PBE gives WTi2Ta3N6 (space group P3) a calculated band gap of 0.00 eV.
B3LYP predicts that AlFeN2O8 (space group C2) has a calculated band gap of 3.28 eV.
LDA predicts that SiGe3 (space group P-4m2) ((001) plane strained biaxially by +3.6%) has a calculated band gap of 0.00 eV.
HSE06@PBE predicts that Mo4SeTe7 (space group Pm) ((001) plane strained biaxially by -1.5%) has a calculated band gap of 1.09 eV.
r²SCAN gives SiPN3 (space group Amm2) a calculated band gap of 1.85 eV.
PBEsol predicts that NiCo2Ti (space group P4/mmm) ((100) plane strained biaxially by +1.6%) has a calculated band gap of 0.00 eV.
HSEsol predicts that Si3As4 (space group Fd-3m) has a calculated band gap of 0.00 eV.
PBE predicts that ScNaSTe (space group R3m) (ordered R3m structure with 33% unlike-atom pairs) has a calculated band gap of 0.59 eV.
LDA gives PbGe (space group P6_3mc) ((11-20) plane strained biaxially by +0.75%) a calculated band gap of 0.00 eV.
WC predicts that CaCNBi (space group R3m) has a calculated band gap of 0.00 eV.
PBE0@PBE gives a sheet of Al4TeSe2S (+4% uniaxial strain in its plane, at right angles to a shortest lattice vector) a calculated band gap of 2.72 eV.
Experiment gives GaAs (phase not stated) a band gap of 1.42 eV (crystalline material). LDA (VWN) gives SC16 gallium arsenide a calculated band gap of 0.00 eV.
WC gives In3P2As (space group I-4m2) a calculated band gap of 0.21 eV.
PBE predicts that FeLaBa2O6 (space group Fm-3m) (remark: doubtful) has a calculated band gap of 0.54 eV.
HSE06@PBE predicts that AlGa3As3P (space group Amm2) has a calculated band gap of 1.72 eV.
PBE0@PBE predicts that MgLi6Cl8 (space group Fm-3m) has a calculated band gap of 8.56 eV.